First-principles data

With PBE+D3(BJ), we obtain for W3MoS4Se4 (Cm) (+1.6% biaxial strain in the (100) plane) (remark: doubtful) a CBM effective mass of 0.63 m_0.

Calculations on LuNbO4 (Cmmm) with DFT (PBE) yield a CBM effective mass of 0.92 m_0.

With r2SCAN meta-GGA, we obtain for ordered PbHf0.5Ti0.5O3 (P4/mmm) (at 6 GPa) (remark: doubtful) a CBM effective mass of 0.78 m_0.

With DFT (PBE), we obtain for MgCd4ZnTe6 (Cm) (+1% biaxial strain in the (001) plane, other dimensions held) a CBM effective mass of 0.07 m_0.

With r2SCAN meta-GGA, we obtain for ordered Sn0.75Si0.25O2 (R-3) (+1% uniaxial strain along [11-20]) a CBM effective mass of 0.21 m_0.

With DFT (PBEsol), we obtain for Lu2O3 (R-3c) a CBM effective mass of 0.38 m_0.

Calculations on SnPtS2Se2 (P2/m) with rev-vdW-DF2 (remark: doubtful: the gap is so narrow that the bands may be inverted) yield a CBM effective mass of 0.61 m_0.

Calculations on KLaNBr (R3m) with AM05 yield a CBM effective mass of 0.44 m_0.

Calculations on orthorhombic ZnSiN2 (at 20 GPa) with r2SCAN meta-GGA yield a CBM effective mass of 0.38 m_0.

Calculations on ordered AlP0.375As0.625 (R3m) (+1% biaxial strain in the (0001) plane) with DFT (PBEsol) yield a CBM effective mass of 0.33 m_0.

Calculations on ordered Ga0.125Al0.875P (Pm) (-2% uniaxial strain along [010]) with DFT-LDA yield a CBM effective mass of 0.32 m_0.

With DFT (PBE), we obtain for ordered Ga0.5Al0.5As0.5P0.5 (Pm) (-3% uniaxial strain along [010]) a CBM effective mass of 0.31 m_0.

Calculations on NaGaTe2 (I4/mcm) (on the lattice of NaInTe2) with DFT (PBE) (remark: doubtful: the gap is so narrow that the bands may be inverted) yield a CBM effective mass of 0.25 m_0.

Calculations on 24R-SiC (R3m) with GFN1-xTB (tight binding) yield a CBM effective mass of 0.59 m_0. Measurements on SiC (α, wurtzite, P63mc) find an electron mass of 0.6 m_e.

Calculations on Be3Zn3SSe5 (P3m1) with DFT (PBEsol) yield a CBM effective mass of 0.21 m_0.

With DFT-LDA, we obtain for Sc2In2Al3N7 (R3m) a CBM effective mass of 0.51 m_0.

With r2SCAN meta-GGA, we obtain for ordered CuIn0.5Ga0.5O2 (P-3m1) a CBM effective mass of 0.48 m_0.

With rSCAN, we obtain for LiCaHSiO4 (P2_1) a CBM effective mass of 0.50 m_0.

With DFT (PBE), we obtain for an atomically thin sheet of Sc2Te3 (+2% uniaxial strain along a shortest lattice vector) (remark: doubtful) a CBM effective mass of 0.52 m_0.

Calculations on BaCaOSe (P4/mmm) with DFT-LDA yield a CBM effective mass of 0.39 m_0.

Calculations on zinc blende Si0.5Ge0.5 (F-43m) (-1% uniaxial strain along [111]) with GFN1-xTB (tight binding) (remark: doubtful: the gap is so narrow that the bands may be inverted) yield a CBM effective mass of 0.31 m_0.

With DFT (PBE), we obtain for CdSnO3 (C2/m) (-1.2% uniaxial strain along [010]) a CBM effective mass of 0.19 m_0.

With DFT (PBE), we obtain for PbZnTe2 (P63mc) a CBM effective mass of 0.34 m_0.

With DFT (PBEsol), we obtain for In3GaAl2N6 (P3m1) a CBM effective mass of 0.11 m_0.